According to PET-OMAD-S+D3(BJ) (machine-learned potential), the rubidium cadmium antimonide RbCdSb in P4/nmm, tetragonal (ε$_{biax}$ = -1.2% in the (001) plane) has a volume of 30.2 A^3/atom.
At the HSE06@PBE level, Cd$_2$SiO$_4$ (cadmium orthosilicate) in Pbam, orthorhombic shows a computed min. direct gap of 2.617 eV.